DFT results

compound  case  functional  density [g/cm³]  mean distance to the nearest neighbour [Å]  shortest distance from S to its first shell of neighbours [Å]  longest distance from S to its first shell of neighbours [Å]  strain normal to the (001) plane [%]  expt.
cubic Rb2S  -1.6% biaxial strain parallel to (001)  DFT-PBEsol  3.081  3.288  3.288  3.288  1.184  unstrained Rb2S (C1, Fm-3m): density = 2.912 g/cm³